{"formula": "ZnGeSe2", "sg": "P3m1, no. 156", "xc": "rev-vdW-DF2", "remark": "without LO-TO splitting", "top optical phonon [cm⁻¹]": 217}
{"formula": "Pd2Ni2GeSi", "sg": "P4mm", "xc": "MACE-MPA-0 (machine-learned potential)", "elastic constant C44 [GPa]": 51.23, "Poisson's ratio (Hill average)": 0.386, "longitudinal speed of sound in a polycrystal [km/s]": 4.775, "transverse speed of sound in a polycrystal [km/s]": 2.058, "elastic Debye temperature [K]": 291.4}